## ScNiSi (Pnma)
r²SCAN+rVV10 results
width of the hyperbolic range of photon energy: 0.00 eV
chroma C*: 5
lightness L*: 74
redness a*: 3
yellowness b*: 5
least plasma energy over polarisations: 2.44 eV

## Pd2BiSb (P-6m2)
r2SCAN results
width of the hyperbolic range of photon energy: 0.00 eV
chroma C*: 8
lightness L*: 86
redness a*: 0.00
yellowness b*: 8
least plasma energy over polarisations: 6.61 eV